{"compound": "O interstitial in amorphous In-Ga-O (In:Ga = 1:5)", "system": "site where the 0 charge state forms a peroxide anion, each O coordinated to two Ga, at 2.00 and 2.09 Å for one O and 1.87 and 1.99 Å for the other", "method": "HISS", "remark": "a learned potential made the glass; not checked against measurements, and a related check on crystals missed; a single hole may be bound too weakly; one site in one model; includes a lasting rearrangement of the glass", "effective correlation energy U [eV]": -1.45}
{"compound": "Al4Sb3As", "space_group": "P-43m, no. 215", "system": "Ge_Sb, ordered phase of the alloy", "method": "r²SCAN+rVV10 with HSE06 band edges", "remark": "this method missed its lab check", "highest stable charge [e]": 0.00, "lowest stable charge [e]": -1}
{"compound": "InP", "space_group": "F-43m", "system": "S on P's site at the In core of the 90° Shockley partial, Burgers vector 1/6⟨112⟩, line along ⟨110⟩, glide plane (111), core structure: glide set, with the double-period reconstruction, one defect per 16.7 Å of line", "method": "HSE06 on r²SCAN geometries", "remark": "the same calculation in r2SCAN missed its lab check in Si; includes the potential of a charged line, which depends on the cell", "binding energy to the dislocation (positive if they attract, charge +1) [eV]": 0.54}
{"compound": "divanadium nitride (V2N)", "space_group": "P-31m, no. 162", "system": "interstitial chromium diffusion", "method": "optB86b-vdW on r²SCAN geometries", "remark": "not checked against measurements", "migration barrier (within the (001) plane) [eV]": 1.16, "migration barrier (in all three dimensions) [eV]": 1.47, "solution energy at the highest saddle (against bulk Cr) [eV]": 5.45}
{"compound": "the aqueous cleavage of the Sn-N bond of Sn(OH)3-NHSn(OH)3 (a cluster model of the oxidised surface of a nitride of Sn) by HF", "system": "3 further explicit waters, etchant at 1 mol/L, a path on which the metal first binds the new group", "method": "r²SCAN-D4/SMD//B3LYP-D4", "remark": "this method missed its lab check; the metal has fewer neighbors than in many solids, so may react far more easily than its film; the metal may hold too few waters; ωB97M-V's barriers on metals are below measured ones; forms with a further bridge, which can be much lower, were left out", "Gibbs energy barrier at 25 °C (largest rise from the reactants or any minimum reached first) [kJ/mol]": 71.2, "log10 of the Eyring rate per bond in s⁻¹ (25 °C, 1 mol/L of etchant)": 0.3}
{"compound": "Al2O3 on indium-terminated (001) InP", "system": "O atom (bonded to 1 P at 1.54 Å and 1 Al at 1.79 Å with an angle of 119°; bonded to the added P; 0.7 Å into the amorphous Al2O3 from the interface) at P on In's site (charge +2; 0.4 Å into the InP from the interface) in a stack", "method": "PBEsol ΔSCF on HSE06 geometries", "remark": "atoms' shifts narrowly missed their lab check; one small model of the interface; includes a wider rearrangement of the stack; atoms move off their sites", "core-level O 1s binding-energy shift (relative to the same atom without the defect) [eV]": 2.23, "initial-state part of the O 1s shift (relative to the same atom without the defect) [eV]": 1.74, "final-state (screening) part of the O 1s shift (relative to the same atom without the defect) [eV]": 0.49}
{"compound": "2H-phase MoTe2 (P63/mmc) with 2.08% C-for-Te substitution (dopant concentration 5.4×10²⁰ cm⁻³)", "system": "layered bulk, q = 0 dopants in a periodic supercell, cell fixed at the host r2SCAN+rVV10 lattice, dopant site 3m", "method": "r²SCAN+rVV10", "remark": "not checked against measurements", "mean nearest-neighbor distance of C [Å]": 2.195, "shortest nearest-neighbor distance of C [Å]": 2.033, "longest nearest-neighbor distance of C [Å]": 2.680, "displacement of C from the lattice site [Å]": 1.16, "mean nearest-neighbor distance of the replaced atom in the undoped host [Å]": 2.722}
{"compound": "reaction of adsorbed Al(CH3)2 with adsorbed MoO2I2 to form adsorbed Al(CH3)2I and MoO2I on Mo(111)", "method": "rev-vdW-DF2", "remark": "this method missed its lab check; a bond is so stretched that an adsorbate may be little more than its pieces; the barrier may be far too high, as the path may not begin at the reactant's lowest pose; the path's real top is probably higher; only an estimate, as no saddle converged", "activation barrier from the separately adsorbed reactants [eV]": 1.55}
{"compound": "bare (111)-oriented iridium surface", "system": "ordered monolayer of the phosphonic acid C11H23O3P (R-PO(OH)2 → RPO3H* + ½ H2, R = undec-10-enyl), packing density 5.24 molecules/nm², 1 per supercell", "method": "BEEF-vdW on rev-vdW-DF2 geometries", "remark": "not checked against measurements; a thicker slab probably binds a little more strongly", "reaction energy per molecule (from the uncoated surface and the gas, negative if favourable) [eV]": -1.25}
{"compound": "aqueous oxidation of the Ge-Ge bond of GeH3-GeH3 (a cluster model of germanium) by H2O2 with NH3", "system": "3 additional explicit water molecules, 1 M preassociated etchant, single-step oxidation", "method": "LC-ωPBE-D3(BJ)/SMD//B3LYP-D4", "remark": "this method missed its lab check; ωB97M-V's barriers for Ge and SiGe are far above those from measured etch rates", "Gibbs energy barrier at 25 °C (largest rise from the reactants or any minimum reached first) [kJ/mol]": 171.8, "log10 of the Eyring rate per bond in s⁻¹ (25 °C, 1 mol/L of preassociated etchant)": -17.3}
{"compound": "amorphous gallium zinc oxide with an atomic Ga:Zn ratio of 5:1", "system": "O atom (bonded to 2 Ga and 1 Zn; 3.36 Å from the defect) at an O vacancy holding two H (charge +2; as one H on metal and a hydroxyl; the missing O was bonded to 2 Ga and 1 Zn; nearest metals Ga at 1.8 Å, Ga at 2.1 Å, Zn at 2.5 Å, Ga at 2.9 Å and Ga at 3.1 Å)", "method": "HSE06 on r²SCAN geometries", "remark": "such values missed their lab check; a learned potential made the glass", "quadrupole coupling C_Q of ¹⁷O [MHz]": 6.10}
{"compound": "dimolybdenum carbide (Mo2C)", "space_group": "Pbcn, no. 60", "system": "Bi_C, rich limits from the elemental reference phases or the onset of spontaneous vacancy formation, neglecting secondary compound phases", "method": "optB86b-vdW on r²SCAN geometries", "remark": "not checked against measurements", "solution energy (Mo-rich, Bi from bulk Bi) [eV]": 8.21, "solution energy (C-rich, Bi from bulk Bi) [eV]": 8.77}
{"compound": "amorphous Al2O3 with 7.2 OH per nm²", "system": "C atom (bonded to 3 H and C; one of 2 alike) of intact adsorbed Hf(MeCp)2Me(OMe), coverage 0.45 per nm²", "method": "PBEsol ΔSCF on r²SCAN+rVV10 geometries", "remark": "not checked against measurements; one small patch, and a learned potential made the glass; the surface is metastable, as it has a lower form; a bond of the surface opens", "core-level C 1s binding-energy shift (relative to C bonded to 3 H and C in gaseous Hf(MeCp)2Me(OMe)) [eV]": -0.52}
{"compound": "w-aluminum nitride", "system": "Ir_Al, total magnetic moment 2 μB for q = 0 and 3 μB for q = -1", "method": "HISS", "remark": "this method missed its lab check", "transition level above valence band (0/-1) [eV]": 3.56, "transition level below conduction band (0/-1) [eV]": 3.06}
{"compound": "(001)-oriented polar orthorhombic Hf0.5Zr0.5O2 film (space group Pca2_1) between two short-circuited RuAl(110) electrodes", "system": "8 cation planes thick, ordered alloy, CsCl-type RuAl strained to fit the film, abrupt single-domain model, polarization counted from cubic fluorite, with 1/2 O added and 1/2 H added for each outermost cation at its top interface, polarized away from the top interface", "method": "RPBE on r²SCAN+rVV10 geometries", "remark": "not checked against measurements", "out-of-plane electric field in the film (negative if it opposes the polarization) [MV/cm]": 0.6}
{"compound": "the reaction CH3CH2I* → C2H5* + I* on Ru(0001) precovered with 1.3 hfac per nm²", "system": "1.59 nm² cell, hfac: hexafluoroacetylacetonate", "method": "RPBE//rev-vdW-DF2", "remark": "the clean surface's cell may differ in width; further bonds break past the saddle", "energy of the transition state less that on the clean surface, both relative to the gas [eV]": -0.05}
{"compound": "monoclinic HfO2", "space_group": "P21/c", "system": "S on O's site next to Sn on Hf's site, charge +1, spin 1/2, on the O site with 3 Hf at a mean 2.08 Å, about C1 symmetry, nucleus: O with 4 Hf at 2.15 to 2.24 Å, 2.84 Å from the atom with the most spin", "method": "HSE06", "remark": "this charge is never the stable one", "net p spin on the atom (in its PAW sphere) [electrons]": 0.031}
{"compound": "rhodium aluminide (RhAl)", "space_group": "Pm-3m, no. 221", "system": "tantalum diffusing by the vacancy mechanism, Rh-site substitutional–vacancy pair, vacancy also on the Rh site", "method": "r2SCAN", "remark": "not checked against measurements; an upper bound; activation energies built on it missed their lab check", "migration barrier (in all three dimensions) [eV]": 3.69, "top of the highest hop in which the guest moves (above the lowest guest-vacancy pair) [eV]": 3.00}
{"compound": "amorphous Ga2O3 (a-Ga2O3)", "system": "O atom (bonded to 3 Ga; 3.61 Å from the defect) (the lower in shift of 2 such) at interstitial H (charge -1; as a hydroxyl; nearest metals Ga at 2.4 Å, Ga at 2.6 Å, Ga at 3.0 Å, Ga at 3.4 Å and Ga at 3.4 Å)", "method": "r2SCAN", "remark": "not checked against measurements; a learned potential made the glass; metals trap two of the electrons; includes a lasting rearrangement of the glass; without the cell's charged background, about 0.2 eV higher per unit of positive charge; with the core hole its sign may differ", "initial-state O 1s binding-energy shift (relative to its element's mean in the defect-free film) [eV]": -0.26, "initial-state O 1s binding-energy shift (relative to the same atom without the defect) [eV]": -0.25}
{"compound": "IrAl", "space_group": "Pm-3m, no. 221", "system": "La_Al", "method": "optB86b-vdW on r²SCAN geometries", "remark": "not checked against measurements", "solution energy (against bulk La and bulk Al) [eV]": 3.85}
{"compound": "bare (0001)-oriented cobalt surface", "system": "C atom (bonded to H, 2 C and Ru; one of 5 alike) of intact adsorbed RuCp2, at a coverage of 1.19/nm²", "method": "r²SCAN ΔSCF on r²SCAN+rVV10 geometries", "remark": "not checked against measurements; partly dissociated, with a bond stretched by over 18%; at best metastable, as a reacted form is lower", "core-level C 1s binding-energy shift (relative to C bonded to H, 2 C and Ru in gaseous RuCp2, after adding the adsorbate-free surface's work function) [eV]": -0.41, "initial-state part of the C 1s shift (relative to C bonded to H, 2 C and Ru in gaseous RuCp2, after adding the adsorbate-free surface's work function) [eV]": 1.95, "final-state (screening) part of the C 1s shift (relative to C bonded to H, 2 C and Ru in gaseous RuCp2, after adding the adsorbate-free surface's work function) [eV]": -2.36}
{"compound": "trinickel silicide (Ni3Si)", "space_group": "Pm-3m, no. 221", "system": "scandium diffusing by the vacancy mechanism, from substitutional Sc on the Ni sublattice plus an Ni vacancy, the most stable pair having Sc on an Si site", "method": "optB86b-vdW on r²SCAN geometries", "remark": "the same calculation in r2SCAN missed its lab check; an upper bound", "activation energy of diffusion at a fixed vacancy concentration [eV]": 0.72}
{"compound": "nickel monosilicide (NiSi)", "space_group": "Pnma, no. 62", "system": "carbon trapped by the silicon vacancy, vacancy creation plus C insertion beside 5 Ni, CH4 dissociating to supply C and give off H2, removed Si at the pure element's chemical potential", "method": "r²SCAN+rVV10 on rescaled r²SCAN geometries", "remark": "not checked against measurements", "solution energy (without zero-point energy) [eV]": 4.59, "solution energy (with zero-point energy from r2SCAN) [eV]": 4.00}
{"compound": "boron nitride (BN)", "space_group": "F-43m, no. 216", "system": "N_B, total magnetic moment 0 μB for q = 0 and 1 μB for q = -1", "method": "HSE06", "remark": "a lower electronic state was found; other motions may carry the capture; from an extrapolated curve; such barriers missed their lab check, and real ones can be far lower", "Marcus capture barrier (hole capture at charge -1) [eV]": 0.76}
{"compound": "near-interface Si vacancy, HfO2/SiO2 on (110) Si", "system": "in Si, 2.8 Å from interface 1 (upper Si(110) face in contact with SiO2), site coordinated by 4 Si", "method": "HSE06", "remark": "one site in one model; a metastable level; includes a wider rearrangement of the stack; not converged with the cell's size; this method missed its lab check; includes rebonding", "vertical level above valence band of Si (charge +2 to +1) [eV]": 1.08, "relaxation energy after the vertical transition (charge +2 to +1) [eV]": 1.02, "vertical level above valence band of Si (charge +1 to +2) [eV]": -0.19, "relaxation energy after the vertical transition (charge +1 to +2) [eV]": 0.24, "mass-weighted displacement ΔQ between the charge states (+2/+1) [amu^½ Å]": 15.4}
{"compound": "reactant complex of the gas-phase protolysis Sc(acac)3 + HI → Sc(acac)2I + Hacac", "system": "singlet; Hacac: acetylacetone (enol), acac: acetylacetonate", "method": "PW6B95-D3(BJ)//ωB97X-D3(BJ)", "remark": "not checked against measurements", "enthalpy at 298 K relative to the separated reactants [kJ/mol]": -15.1}
{"compound": "wurtzite GaN", "space_group": "P63mc", "system": "interstitial Ni, charge 0", "method": "r2SCAN", "Bader charge of N (one atom 2.8 Å from the defect's centre) [e]": -1.59, "Bader charge of N (one atom 3.1 Å from the defect's centre) [e]": -1.61, "Bader charge of N (one atom 3.2 Å from the defect's centre) [e]": -1.61, "Bader charge of N (one atom 3.3 Å from the defect's centre) [e]": -1.60, "Bader charge of N (mean over 2 atoms 3.5 Å from the defect's centre) [e]": -1.60, "Bader charge of Ga (one atom 3.6 Å from the defect's centre) [e]": 1.63}
{"compound": "bare (110)-oriented tantalum surface", "system": "ordered monolayer of the amine C18H39N (R-NH2 → RNH2*, R = octadecyl), packing density 3.72 molecules/nm², 2 per supercell", "method": "rev-vdW-DF2", "remark": "this kind of calculation missed its lab check; such tilts were far too large", "mean tilt of the tails from the surface normal [degrees]": 50}
{"compound": "wurtzite ZnO", "space_group": "P63mc", "system": "Pt on Zn's site, charge -1, spin 1/2, about Cs symmetry, nucleus: Zn with 4 O at 1.98 to 1.99 Å, 2.85 Å from the atom with the most spin, mean of 2 alike", "method": "DD-PBE0 on HSE06 geometries", "remark": "the sign means little, as η is near 1", "quadrupole coupling eQVzz/h of ⁶⁷Zn [MHz]": 6.27}
{"compound": "W on Ga's site with added H near the interface of amorphous SiO2 on amorphous InGaZnO4 (model 2)", "system": "1.8 Å into the amorphous InGaZnO4 from interface 1", "method": "HISS", "remark": "one site in one model; one charge is only metastable; the glass itself may hold the carrier; the passivant doesn't stay bonded at the defect; includes a wider rearrangement of the stack; not checked against measurements", "transition level above valence band of amorphous InGaZnO4 (+1/0) [eV]": 4.06}
{"compound": "gaseous CH2CHO", "system": "name: vinoxy radical", "method": "G0W0@ωB97X-D3(BJ)//ωB97X-D3(BJ)", "remark": "not checked against measurements", "binding energy of occupied level 7 (counted from the highest, with levels of like energy grouped) [eV]": 15.9, "binding energy of occupied level 8 (counted from the highest, with levels of like energy grouped) [eV]": 17.2, "binding energy of occupied level 9 (counted from the highest, with levels of like energy grouped) [eV]": 19.8, "binding energy of occupied level 10 (counted from the highest, with levels of like energy grouped) [eV]": 24.0, "binding energy of occupied level 11 (counted from the highest, with levels of like energy grouped) [eV]": 24.8, "binding energy of occupied level 12 (counted from the highest, with levels of like energy grouped) [eV]": 32.3}
{"compound": "Si–O bond cleavage of Si(C2H5)(CH3)2–OSiH3 by HF together with H3O⁺ in aqueous solution (cluster model of a silylated oxide or low-k dielectric film)", "system": "with 3 extra waters treated explicitly, 1 mol L⁻¹ preassembled etchant, direct pathway involving no adduct", "method": "LC-ωPBE-D3(BJ)/SMD//B3LYP-D4", "remark": "this method missed its lab check; the change with temperature is unreliable", "log10 of the Eyring rate per bond in s⁻¹ (80 °C, 1 mol/L of preassociated etchant)": -1.1}